Calculated properties

Within HSE06, WMo2Re [P4/mmm] (remark: doubtful) is found to have an average DOS within approximately ±0.2 eV of the Fermi level of 0.592 states/eV per atom and an average Fermi velocity of 6.026 10⁵ m/s.